According to DFT-PBEsol, GaAu2Y3 (P4/mmm, #123) ([100] axis strained by +1.5%, remaining dimensions unchanged) has a theoretical bandgap of 0.00 eV.